First-principles data

Within LDA, ordered Hf0.5Ti0.5Ge (Pmma) (+3.6% biaxial strain parallel to (001)) is found to have a density of states within about 0.2 eV of the Fermi level of 0.474 states/eV per atom.